Calculations on InBiO4 (No. 65) with DFT (r2SCAN) yield a net magnetization of 0.00 μB per atom.